Simulation summary

Task: estimate the DFT (r2SCAN) result for Ba$_{6}$N$_{2}$BiSb [P$\bar{6}$m2].
Answer: volume 33.8 Å³ per atom

Q: What does DFT (PBE) give for the V$_{\mathrm{N}}^{×}$ defect (next to 6 Sc) in Sc$_{3}$TiN$_{4}$ [Pm$\bar{3}$m] (32-site supercell)?
A: The density of states within about 0.4 eV of the Fermi level is 0.221 states/eV per atom.

Task: estimate the SevenNet-0+D3(BJ) (machine-learned potential) result for chalcopyrite CuGaTe2 [I-42d].
Answer: volume 26.8 Å³ per atom

Q: What does DFT (r2SCAN) give for AuAg$_{9}$In$_{2}$ [Cmmm]?
A: The calculated band gap is 0.00 eV.